When Sc2Mn17C2 (C2/m, no. 12) is calculated with DFT-r2SCAN, the states at the Fermi level is 0.60 per eV per atom.
We ran DFT-r2SCAN on Sr2ZnBiAs (P21/m, no. 11) and found that its r2SCAN gap without the coupling is 0.55 eV.
We ran r2SCAN+rVV10 on Na2TlAg3Cl6 (C2/m, no. 12) and found that its formation energy is -1.22 eV/atom.
We ran r2SCAN+rVV10 on FrCuCl4 (C2/c) and found that its formation energy is -1.21 eV/atom.
When Ca4BiO(PO4)3 (P21/m, no. 11) is calculated with DFT-r2SCAN, the electrons per atom (filled shells, O 2p) is 5.1 and the band centre from the valence band top (filled shells, O 2p) is -3.11 eV.
When ErIrGe (Pnma, no. 62) is calculated with DFT-r2SCAN, the absorption of a small sphere in water (400 to 700 nm) is 12 μm²/μm³ and the absorption of a small sphere in water (700 to 1350 nm) is 5.3 μm²/μm³.
When C22H29BO4 (P1, no. 1) is calculated with r2SCAN+rVV10, the volume is 8.7 Å³/atom.
When KMgVBr6 (C2/c, no. 15) is calculated with r2SCAN+U+rVV10, the nearest neighbours (V–Br) is 2.54 Å, the nearest neighbours (Mg–Br) is 2.65 Å and the nearest neighbours (K–Br) is 3.21 Å.